DFT results

PBEsol on HSE06 geometries predicts that the hydrogen-yttrium pair (H$_{\mathrm{i}}$–Y$_{\mathrm{Hf}}$) in ferroelectric orthorhombic hafnium oxide (charge +1, spin 1/2, about C1 symmetry) (remark: the electron may be partly the host's own) has a net spin on all the H atoms of 0.00 electrons, a net spin on all the Hf atoms of -0.03 electrons, a net spin on all the O atoms of 1.03 electrons and a net spin on all the Y atoms of 0.00 electrons.